Simulation summary

ScAlN2 (space group R3m), (11-20) surface, 6.6 Å film by r²SCAN → ionization potential 4.42 eV
wurtzite InSb (space group P6₃mc), (101̄0) face, 8.1 Å film by LAK → ionization potential 4.74 eV; vs measured: InSb (F-43m): ionisation energy = 4.77 eV
tistarite (Ti₂O₃), (0001) face, 7.0 Å film by PBE → density of states within about 0.2 eV of the Fermi energy 1.233 states/eV per atom
HfZrN (space group Cmmm) by PBEsol → cell volume per atom 15.4 Å³/atom
rhombohedral Co₁₇Th₂ (space group R3̄m), neutral missing cobalt atom (site 3 of 4), 38-atom cell by r²SCAN → average outward movement of the atoms coordinating the defect site -0.077 Å, maximum displacement of a host atom from its unrelaxed position 0.141 Å
InAlGa2O6 (space group R3) by MACE-MPA-0 (machine-learned potential) → polycrystalline shear modulus in the Voigt-Reuss-Hill approximation 82.62 GPa, E_Hill 215.9 GPa, single-crystal elastic constant C11 331.9 GPa, single-crystal elastic constant C12 152.4 GPa, single-crystal elastic constant C13 108.3 GPa, single-crystal elastic constant C33 285.4 GPa
HfZrS2Se2 (space group P-3m1), Cl substituting for Se, 1 in 8 by r2SCAN+D3(BJ) → length of lattice vector a 3.683 Å, c-axis lattice parameter 12.05 Å, average distance from the dopant site to its 3 nearest neighbors 2.649 Å, change in average atomic volume -1.154 %
hexagonal Li₃N (space group P6/mmm), neutral missing lithium atom (6-fold site), 32-atom cell by PBEsol → largest local spin magnetic moment μ_spin 0.263 μB
hexagonal CuPdP (space group P6̄2m) by PBE → density of states within about 0.4 eV of the Fermi energy 0.406 states/eV per atom
CoSb₃ skutterudite, neutral missing cobalt atom, 32-atom cell, Co-rich by PBE (remark: doubtful) → formation enthalpy 1.95 eV
monoclinic Os₄Cs₂O₁₁N (space group C2), middle pair by r2SCAN+SOC → density of states within about 0.4 eV of the Fermi energy 0.475 states/eV per atom
trigonal NbTaN (space group P31m), neutral missing tantalum atom, 27-atom cell by r²SCAN → density of states within about 0.4 eV of the Fermi energy 0.364 states/eV per atom
NbWSe4 (space group Pmn21), sheet, 2 layers by LDA → density of states within about 0.2 eV of the Fermi energy 0.402 states/eV per atom
trigonal Pb₆S₅Se (space group P3̄m1), (101̄0) face, 3.6 Å film by PBEsol → ionization potential 4.56 eV
rhombohedral In₂Te₃ (space group R3̄m) by LDA → density of states within about 0.4 eV of the Fermi energy 0.339 states/eV per atom
NaCl-type BiSc, (001) face, 8.9 Å film by PBEsol → density of states within about 0.2 eV of the Fermi energy 0.217 states/eV per atom